{"compound": "trigonal In2GaAs2Sb", "space_group": "P3m1", "system": "(11-20) surface, 6.5 Å film", "method": "DFT (PBEsol)", "electron affinity [eV]": 4.58}
{"compound": "rhombohedral CoZnO3", "space_group": "R-3", "system": "Ni_Zn, 1 in 8", "method": "DFT (PBEsol)", "lattice constant a [Å]": 4.875, "lattice constant c [Å]": 13.41, "mean distance from the doped site to its 3 nearest neighbours [Å]": 1.933, "change in volume per atom [%]": -1.314}
{"compound": "monoclinic NbWS2Te2", "space_group": "Cm", "system": "atomically thin sheet, 1 layer", "method": "r2SCAN+D3(BJ)", "density of states within about 0.2 eV of the Fermi level [states/eV per atom]": 0.585}
{"compound": "Cs2HF", "space_group": "R-3m", "system": "(11-20) surface, 6.6 Å film", "method": "PBEsol+D3(BJ)", "electron affinity [eV]": 0.78}